Simulation summary

Task: estimate the r²SCAN with HSE06 band edges result for a magnesium atom occupying a gallium lattice site (MgGa) in orthorhombic LaGaO3 [Pnma, orthorhombic] (growth conditions giving the lowest defect formation energy).
Answer: formation energy with Fermi level in mid gap -0.53 eV

Task: estimate the r²SCAN shifted to the HSE06 gap result for K3Ca(AsO4)2 [C2/m, monoclinic].
Answer: Abbe number 7.5

Task: estimate the r²SCAN + SOC result for Ti2MnCoPt2Ga2 [P-4m2].
Answer: orbital moments (spins along c, Ti) 0.008 μB, orbital moments (spins along c, Mn) 0.041 μB, orbital moments (spins along c, Co) 0.037 μB, orbital moments (spins along a, Ti) 0.014 μB, orbital moments (spins along a, Mn) 0.033 μB and orbital moments (spins along a, Co) 0.040 μB

Task: estimate the r²SCAN result for Pt6Al2B [Fm-3m].
Answer: field gradient Vzz (Pt) -9.25 ×10²¹ V/m² and field gradient's asymmetry (Pt) 0.00

Q: What does HSE06 + SOC give for electron carriers in NaZnAs [P4/nmm, tetragonal]?
A: The highest power factor over relaxation time (300 K) is 8.0 ×10¹⁰ W/(m K² s), the highest power factor over relaxation time (600 K) is 36 ×10¹⁰ W/(m K² s) and the highest power factor over relaxation time (900 K) is 83 ×10¹⁰ W/(m K² s).

Q: What does r²SCAN+U+rVV10 give for K2Ni(CO3)2·4H2O [P21/c] (at 300 K)?
A: The lattice thermal conductivity is 1.5 W/(m K), the isotopically pure lattice thermal conductivity is 1.5 W/(m K), the lattice thermal conductivity in 100 nm grains is 1.4 W/(m K), the lattice thermal diffusivity is 0.69 mm²/s and the heat capacity weighted anharmonic linewidth percent of frequency is 3.8.

Q: What does r²SCAN + SOC give for Ti4FeCo [P4/mmm, tetragonal]?
A: The orbital moments (spins along c, Fe) is 0.023 μB and the orbital moments (spins along a, Fe) is 0.022 μB.

Task: estimate the r²SCAN + SOC result for Sr3MnTiO7 [I4mm].
Answer: orbital moments (spins along c, Mn) -0.017 μB and orbital moments (spins along [1 −1 0], Mn) -0.014 μB

Task: estimate the r²SCAN result for 193Ir Mössbauer spectroscopy of Ir2Te3 [R-3c, rhombohedral].
Answer: quadrupole splitting (Ir) 0.68 mm/s, field gradient Vzz (Ir) 4.38 ×10²¹ V/m² and field gradient's asymmetry (Ir) 0.00

Q: What does r²SCAN give for 197Au Mössbauer spectroscopy of BaSrAuZn [Amm2, orthorhombic]?
A: The quadrupole splitting (Au) is -1.77 mm/s, the field gradient Vzz (Au) is -16.4 ×10²¹ V/m² and the field gradient's asymmetry (Au) is 0.30.

Task: estimate the r²SCAN + SOC result for Rh2O3(II)-type Fe2O3.
Answer: magnetic anisotropy constant 0.11 MJ/m³ and magnetic anisotropy energy 0.017 meV per magnetic atom
Measurements on Fe2O3 (γ, spinel, Fd-3m) find a magnetic anisotropy constant of -0.0046 MJ/m³.

Task: estimate the r²SCAN+rVV10 shifted to the HSE06 gap result for C8H6N2S6 [P21/c].
Answer: direct absorption at 589 nm 36 per μm

Task: estimate the r²SCAN result for La8PtGe5 [I-4, tetragonal].
Answer: field gradient Vzz (Pt) -59.9 ×10²¹ V/m² and field gradient's asymmetry (Pt) 0.00

Task: estimate the HSE06 + SOC result for rock-salt PbTe [Fm-3m, cubic].
Answer: hole mass 0.065 m_e, hole density of states mass 0.19 m_e and effective density of valence states at 300 K 2.2e+18 per cm³
In experiments on PbTe (Fm-3m), the hole mass is 0.2 m_e (rock salt).

Task: estimate the r²SCAN result for Mg5IrPd4 [P4/mmm, tetragonal].
Answer: field gradient Vzz (Ir) 7.32 ×10²¹ V/m², field gradient's asymmetry (Ir) 0.00, quadrupole coupling size (Ir) 145 MHz and highest NQR line (Ir) 72.3 MHz

Q: What does r²SCAN give for Ag7Au3Zn [P3m1, trigonal]?
A: The field gradient Vzz (Au) is -12.3 ×10²¹ V/m², the field gradient's asymmetry (Au) is 0.83, the quadrupole coupling size (Au) is 162 MHz and the highest NQR line (Au) is 90.1 MHz.

Q: What does r²SCAN+rVV10 with HSE06 band edges give for the R3m RbIO3 (11-20)/Pnma Bi2S3 (100) heterointerface?
A: The conduction offset (film less substrate) is 1.43 eV.

Q: What does r²SCAN+U give for CoGeIrO6 [P-31c, trigonal]?
A: The field gradient Vzz (Ir) is 7.69 ×10²¹ V/m², the field gradient's asymmetry (Ir) is 0.10, the quadrupole coupling size (Ir) is 152 MHz and the highest NQR line (Ir) is 75.9 MHz.

Task: estimate the HSE06 + SOC result for Bi4O4Se3 [Amm2, orthorhombic].
Answer: undoped Seebeck coefficient (b, 300 K) 729 μV/K and undoped Seebeck coefficient (c, 300 K) -1324 μV/K

Q: What does r²SCAN+rVV10 with HSE06 band edges give for a native cadmium interstitial (Cd_i) in MgCd2Te3 [Cc, monoclinic] (growth conditions giving the lowest defect formation energy) (remark: further charges may be stable)?
A: The formation energy with Fermi level at valence band top (charge +2) is -1.09 eV, the formation energy with Fermi level at valence band top (charge +1) is 0.53 eV and the formation energy with Fermi level at valence band top (charge 0) is 2.02 eV.

Q: What does r²SCAN give for ScVO2(SeO3)2 [P21/c]?
A: The hole polaron mass is 9.8 m_e.

Q: What does r²SCAN give for Co2SbTe3 [Pm, monoclinic]?
A: The Curie temperature is 268 K, the spin wave stiffness is 2000 meV Å² and the exchange stiffness is 6.3 pJ/m.

Task: estimate the r²SCAN + SOC result for NbCo2Rh [P4/mmm, tetragonal].
Answer: orbital moments (spins along c, Nb) -0.004 μB

Task: estimate the r²SCAN+rVV10 with independent particles and G0W0's gap, where absorption reaches 1 per μm result for AgInTe2 [I-42d] (on the r2SCAN+rVV10 structure).
Answer: theoretical optical gap 1.21 eV
Experiment gives AgInTe2 (I-42d) a band gap of 1.0 eV (bulk).

Q: What does r²SCAN + SOC give for CsSnPS4 [Pnma, orthorhombic]?
A: The undoped conductivity over relaxation time (900 K) is 2.9e-05 ×10¹⁸ per Ω m s.

Q: What does r²SCAN with HSE06 band edges give for F on O's site in ferroelectric LiNbO3 [R3c] (in the growth that favours it most) (remark: further charges may be stable)?
A: The formation energy with Fermi level at valence band top (charge 0) is 0.80 eV.

Q: What does r²SCAN+rVV10 with HSE06 band edges give for TiN (001)/SiO2 (111) (α-cristobalite structure)?
A: The electron barrier is 3.17 eV.

Task: estimate the r²SCAN + SOC result for CoIrZn [I4mm, tetragonal].
Answer: orbital moments (spins along c, Co) 0.052 μB, orbital moments (spins along c, Ir) 0.110 μB, orbital moments (spins along a, Co) 0.055 μB and orbital moments (spins along a, Ir) 0.112 μB

Q: What does r²SCAN give for BaMgAu2Ga2 [P-3m1]?
A: The field gradient Vzz (Au) is 10.7 ×10²¹ V/m², the field gradient's asymmetry (Au) is 0.00, the quadrupole coupling size (Au) is 142 MHz and the highest NQR line (Au) is 71.1 MHz.

Task: estimate the r²SCAN shifted to the HSE06 gap result for Sr6Fe(CN2)2N3 [P21212, orthorhombic].
Answer: onset of direct absorption at 10 per μm 2.12 eV

Q: What does HSE06 + SOC give for Ca2Sb2S5 [P21/c]?
A: The undoped Seebeck coefficient (900 K) is -262 μV/K.

Task: estimate the r²SCAN + SOC result for SrCoCuGe2 [I-4m2].
Answer: orbital moments (spins along [110], Co) 0.092 μB